First-principles data

| Formula | Space group | Case | Method | Result |
|---|---|---|---|---|
| Cd₂Zn₂Se₃Te | Cm, No. 8 | - | r2SCAN+rVV10 | atomic volume 26.7 Å^3/atom |
| Nb2WMo | Fm-3m | - | HSE | atomic volume 16.5 Å^3/atom |
| In₆NP₅ | Pmm2, No. 25 | - | PET-OMat-S (machine-learned potential) | Voigt–Reuss–Hill shear modulus 32.53 GPa; E_VRH 83.35 GPa; Hill-averaged Poisson ratio 0.281; estimated Vickers hardness (empirical correlation) 4.913 GPa; aggregate compressional wave velocity V_P 4.689 km/s; aggregate shear-wave velocity V_S 2.588 km/s |
| Ti₃C₂ | P3̄m1, No. 164 | - | r²SCAN | crystal density 4.612 g cm⁻³; ⟨d_NN⟩ 2.097 Å; a 3.088 Å; lattice constant c 7.308 Å; average Ti-site bond length (first coordination sphere) 2.136 Å |
| Hf₂NbIn | P4/mmm, No. 123 | - | GGA-PBEsol | electronic DOS in a window of about ±0.2 eV centered on the Fermi energy 0.921 states/eV per atom; Voigt–Reuss–Hill shear modulus 48.41 GPa; E_VRH 127.8 GPa; elastic stiffness constant C11 160.9 GPa; elastic stiffness constant C12 113.7 GPa; elastic stiffness constant C13 96.73 GPa |
| ordered GaSb₀.₅As₀.₅ | Cm, No. 8 | - | LDA | mixing energy relative to GaAs and GaSb in the P63mc structure 30.33 meV atom⁻¹ |
| CsInSe₂ | C2/c, No. 15 | - | optB88-vdW | atomic volume 37.0 Å^3/atom |
| rhombohedral perovskite KNbO₃ | - | uniaxial strain ε = +1.5% along [11̄00] | TM | energy relative to the unstrained structure 1.222 meV atom⁻¹; σ (uniaxial, tension positive) 2.192 GPa |
| Hg₃Zn₂S₄Te | R3m, No. 160 | - | r²SCAN | calculated energy band gap 0.00 eV |
| Ga₇P₂As₃Sb₂ | R3m, No. 160 | - | r²SCAN | wavenumber of the lowest-lying optical phonon at the Brillouin zone centre (negative if imaginary) 33.31 cm^-1 |
| MgZrN₂ | R3̄m, No. 166 | P = 5 GPa | r²SCAN | a 3.189 Å; lattice constant c 15.21 Å; crystal density 5.339 g cm⁻³; ⟨d_NN⟩ 2.223 Å; distance from nitrogen to the closest atom in its first coordination shell 2.210 Å; longest N–X distance (X = first-shell neighbor) 2.261 Å |
| Mn₃FeAg₂Al₆ | I4mm, No. 107 | - | PET-OMat-S (machine-learned potential) | formation energy -0.23 eV atom⁻¹ |